Formula; Functional; Result
a Σ5 twist (100) grain boundary in Co with F in hole 3 and C for its roomy atom and B for its tight atom; r²SCAN (our DFT code, mesh ang: 32); energy of segregation per defect -1.23 eV
S-doped a-Ti0.50Si0.50/Si contact sample 11 (dopant on Si site 3, layer 1, coordination: 6 Ti + 2 Si); r²SCAN (VASP, unrelaxed, k points: 4); "segregation energy E_seg from the bulk -1.81 eV; electron barrier height shift -0.027 eV"
Σ19(331) grain boundary in Cu with C at interstitial site 2; r²SCAN (CP2K, on a learned potential's structure, mesh ang: 27.5, transmission mesh ang: 130); specific GB resistivity γ 0.626 fΩ m²
structure II of the Σ3(111) boundary in W containing a monovacancy on the tight site; PET-MAD (a learned potential, grain ang: 24, relaxed ang: 18); "energy of segregation per defect -3.70 eV; excess volume 0.325 Å"